Computed values

## WS2, two-dimensional structure
r2SCAN results
ionization potential: 5.9 eV

## ringwoodite (Mg2SiO4), substitutional Al on the Si site, 1 in 8
PBE results
net spin moment of the cell: 1 μB
largest spin moment on one atom: 0.076 μB

## ZrPtS2Se2, substitutional I on the S site (next to 1 Pt and 2 Zr) in a sheet, 12.5% I
HSEsol results
remark: doubtful
ionization potential: 6.0 eV

## fcc Ca (Fm-3m), (110) surface, 9.6 Å film
PBEsol results
work function: 2.9 eV
experiment: Ca (Fm-3m): work function 2.87 eV (photoelectric)